Calculated properties

NaPZn (Pnma, no. 62) by LAK => calculated E_g (direct) 1.91 eV
MoO₆TeZn (P2₁2₁2, no. 18) by HSE06 => calculated band-gap energy 4.16 eV